Simulation summary

formula & space group & system & functional & ²⁵Mg nuclear quadrupole coupling constant [MHz] & Voronoi atomic spin population ρ [electrons] \\
\hline
MgO & Fm$\bar{3}$m & N replacing O paired with a vacancy on the O sublattice (N$_{\mathrm{O}}$–V$_{\mathrm{O}}$), charge +2, spin 1/2, about C2 symmetry, nucleus: Mg with 5 O at 2.03 to 2.11 Å and 1 N at 2.19 Å, 2.19 Å from the atom with the most spin, mean of 2 alike & r2SCAN on HSE06 geometries & 2.48 & 0.035 \\